Calculated properties

| compound | space group | case | theory | remark | result |
|---|---|---|---|---|---|
| monoclinic hafnium dioxide | - | Ca–H complex (Ca(Hf)–H(i)), charge 0, spin 1/2, about C1 symmetry, nucleus: O with 1 H at 1.78 Å, 2 Hf at 2.02 to 2.07 Å and 1 Ca at 2.24 Å, 2.76 Å from the atom with the most spin | DD-PBE0 on HSE06 geometries | this charge is never the stable one | isotropic ¹⁷O hyperfine coupling a -3.90 MHz; axial ¹⁷O hyperfine coupling b (A∥ = a + 2b) -3.47 MHz; quadrupole coupling eQVzz/h of ¹⁷O 1.70 MHz; net spin on the atom (in its Voronoi cell) 0.018 electrons |
| corundum (aluminium oxide) | - | Ca dopant on an Al site (Ca(Al)), charge +2, spin 3/2, about C3 symmetry, nucleus: O with 3 Al at 1.87 to 1.95 Å, 1 O at 2.14 Å and 1 Ca at 2.16 Å, 2.14 Å from the atom with the most spin, mean of 3 alike | r2SCAN on HSE06 geometries | the ground state is unsure; in a test radical the isotropic part was over 25% off the all-electron value | isotropic ¹⁷O hyperfine coupling a -26.2 MHz; axial ¹⁷O hyperfine coupling b (A∥ = a + 2b) -23.0 MHz |
| monoclinic zirconium oxide | P21/c | C–Si complex (C(O)–Si(Zr)), charge -1, spin 1/2, on the O site with 4 Zr at a mean 2.21 Å, about C1 symmetry, nucleus: O with 3 Zr at 2.04 to 2.17 Å, 3.12 Å from the atom with the most spin | r2SCAN on HSE06 geometries | this charge is never the stable one; in a test radical the isotropic part was over 25% off the all-electron value | isotropic ¹⁷O hyperfine coupling a -7.90 MHz; axial ¹⁷O hyperfine coupling b (A∥ = a + 2b) -3.36 MHz |